Computed values

AlBe$_{2}$LiS$_{4}$ in Pna2$_{1}$, #33 by DFT (r2SCAN) → r2SCAN phonon thermal conductivity in the a direction at room temperature from Boltzmann transport theory 21.12 W/m-K, κ$_{L}$ along b at room temperature (r2SCAN, phonon BTE) 27.52 W/m-K, c-axis lattice thermal conductivity at room temperature from the Boltzmann transport equation with r2SCAN 28.93 W/m-K, mean free path above which phonons carry half of the heat at room temperature (Boltzmann transport, r²SCAN) 208.1 nm, r2SCAN-BTE orientationally averaged lattice thermal conductivity at room temperature in the isotopically pure limit 26.34 W/m-K, relative weight of four-phonon processes in the scattering of heat-conducting phonons at room temperature (r2SCAN Boltzmann transport) 5.0 %
Al$_{2}$GaSI$_{5}$ in P-1, #2 by DFT (r2SCAN) → compression modulus 5 GPa
NbTeSe$_{4}$ in P2$_{1}$/c, #14 by vdW-DF3-opt2 → density 5.67 g/cm3, energy relative to the most stable decomposition products 97 meV per atom, density of states at the Fermi level 0.43 per eV per atom
InYSe$_{2}$ in R-3m, #166, temperature: 600, bands: hse06, carriers: holes, doping: 19 by perturbation theory (r2SCAN) → ε$_{∞}$ used in AMSET 8.5
TiCdO$_{3}$ in R3c, #161 by r2SCANh → formation energy from the elements -2.54 eV per atom [measured: TiCdO3 (phase not stated): formation enthalpy -1231.8 kJ/mol (298 K)]
ZrNiAl-type RuHfP by DFT (PBEsol) → theoretical energy gap 0.00 eV [measured: band gap 0 eV (hexagonal Fe2P type, a metal, no gap)]
Cd$_{2}$HgSeS$_{2}$ in Imm2, #44, bands: hse06, direction: fastest, kelvin: 300, field: 100, length: 50 by ensemble Monte Carlo (on r2SCAN's valleys corrected by HSE06) → peak electron drift velocity 2.00 10⁷ cm/s, field strength at which the electron drift velocity rises to 90% of its maximum 24 kV/cm, average electron transit velocity for the first 50 nm traveled in a 100 kV/cm field 3.57 10⁷ cm/s, electron drift mobility in the field direction from Monte Carlo simulation 860 cm²/Vs
SnBeP$_{2}$ in I-42d, #122 by hybrid DFT (HSE06) → formation energy from the elements -0.29 eV per atom
AlHf$_{2}$C MAX phase by DFT (r2SCAN) → cell volume per atom 16.5 Å³ per atom
Sr2TiGeO6 in Fm-3m by PBE0 → static dielectric constant κ 37.5
W$_{2}$NaO$_{4}$I$_{4}$Cl in Cc, #9, (100) surface by r2SCAN+rVV10 → workfunction 5.41 eV
CuIn in P6/mmm by r2SCAN+rVV10 → majority-minus-minority spin polarisation of the current 0.00 %, root-mean-square band velocity at E$_{F}$ 9.86 10⁵ m/s, min. plasma freq. over all directions 6.29 eV, resistivity–mean free path product 11.6 10⁻¹⁶ Ω m², product of bulk resistivity and mean free path along the most favourable axis 10.2 10⁻¹⁶ Ω m², resistivity scaling figure of merit ρ$_{0}$ × λ (worst axis) 12.5 10⁻¹⁶ Ω m²
Tc$_{2}$Sc in Fd-3m, #227 by DFT (r2SCAN) → net magnetic moment μ 0.00 μB per atom
LaSeS in P4bm, #100 by hybrid DFT (HSE06) → phonon mean-free-path at a normalised accumulated thermal conductivity of 0.5 at room temperature (Peierls–Boltzmann equation, HSE06) 30.0 nm, 4-phonon scattering normalised by total scattering for heat-transporting modes at room temperature (phonon Boltzmann equation, HSE06 hybrid DFT) 5.0 %
Al$_{3}$Ga$_{2}$SI$_{9}$ in P-1, #2 by DFT (r2SCAN) → compression modulus 7 GPa
ordered Sr$_{0.25}$Ca$_{0.75}$O in Pm-3m, #221 by DFT (r2SCAN) → net magnetic moment μ 0.00 μB per atom
anti-Ruddlesden-Popper Sr$_{4}$Sb$_{2}$O in I4/mmm, #139 by r2SCANh (remark: without LO-TO splitting) → maximum zone-center phonon frequency (no LO-TO splitting) 301 cm-1
TiTe3 in P21/m, (10-2) surface by r2SCAN+rVV10 → surface energy γ 0.26 J m-2
FeO in C2/c by r2SCAN+U → rigidity modulus 63 GPa, modulus of elasticity 167 GPa [measured: FeO (wüstite, Fm-3m): shear modulus 47 GPa (298 K, polycrystalline average)]
BeLiP in P6$_{3}$mc, #186, temperature: 300, grain: 20 by r2SCAN+rVV10 → c-axis lattice thermal conductivity at room temperature from the Boltzmann transport equation with r2SCAN 11.73 W/m-K
AlGa$_{2}$P$_{3}$ in P6$_{3}$mc, #186, carriers: holes by a thermal average over PBEsol's bands (fitted to HSE06's, with spin-orbit coupling) → hole transport effective mass m*$_{σ}$ from HSE06 bands 0.823 m₀
Cr$_{19}$NdO$_{48}$ in R3, #146, temperature: 300 by r2SCAN+U (remark: without scattering by spins) → maximum directional κ$_{L}$ at room temperature from the r2SCAN+U phonon Boltzmann transport equation 1.08 W/m-K, directionally averaged isotopically pure lattice thermal conductivity κ$_{lat}$ at room temperature from the Boltzmann transport equation with r²SCAN+U 1.02 W/m-K, κ$_{ph}$,a (300 K, r2SCAN+U BTE) 1.08 W/m-K, lattice thermal conductivity along the b axis at room temperature (BTE, r2SCAN+U) 1.08 W/m-K, r²SCAN+U Boltzmann transport lattice thermal conductivity κ$_{lat}$ along [001] at room temperature 0.91 W/m-K
Zr$_{3}$Te$_{4}$Se$_{2}$ in C2/m, #12 by r2SCAN+D4 → formation energy from the elements -1.23 eV per atom
Sc$_{3}$LiS$_{4}$ in R-3m, #166, (01-18) surface by r2SCAN+rVV10 → workfunction 3.14 eV
MnGeO$_{4}$ in Cmmm, #65, temperature: 300 by Boltzmann equation in the hybrid HSE06 (remark: without scattering by spins) → κ$_{l}$,avg (HSE06, T = 300 K) 47.4 W/m-K, phonon thermal conductivity κ$_{ph}$ in the direction where it is lowest, from the Boltzmann equation with HSE06 at room temperature 32.84 W/m-K, κ$_{ph}$ anisotropy ratio (max/min, 300 K, HSE06-BTE) 2.08
Dy3ScAlS7 in P63, no spin by r2SCAN+rVV10 → density 4.63 g/cm3, density of states at the Fermi level 0.326 per eV per atom
NbTa$_{3}$Ca$_{4}$N$_{8}$ in R-3m, #166 by DFT (r2SCAN) → logarithmic moment ω$_{log}$ of the Eliashberg spectral function at the r2SCAN level 15.9 meV, intrinsic London penetration depth calculated with r²SCAN 63 nm, ξ$_{clean}$ (r²SCAN) 16 nm, spread of SC gap Δ(k) over the FS, r2SCAN 26 %, λ⟨ω²⟩ (r2SCAN) 1294 meV²
ordered Hf$_{0.5}$Ti$_{0.5}$N in P6$_{3}$/mmc, #194 by DFT (PBEsol) → compression modulus 287 GPa
Tb2CrTaO7 in P4122 by r2SCAN+U (remark: 4f moments left out; the magnetic order is undecided) → largest local moment 2.44 Bohr magnetons, μ_0M_s 0.26 T, ferromagnetic stabilization energy relative to the lowest competing magnetic order -1 meV per magnetic atom
Ir4Pd4Ge in I4/mmm by DFT (r2SCAN) → density 16.15 g/cm3, energy relative to the most stable decomposition products 305 meV per atom, E$_{coh}$ 5.32 eV per atom, density of states at the Fermi level 0.95 per eV per atom
GaAsS3 in Cmc21, No. 36 by DD-r2SCANH with spin-orbit coupling → E$_{g}$^dir − E$_{g}$ (DD-r2SCANH) 0.34 eV
Hg$_{3}$Au$_{2}$ in P4$_{1}$32, #213 by DFT (r2SCAN) → cell volume per atom 20.9 Å³ per atom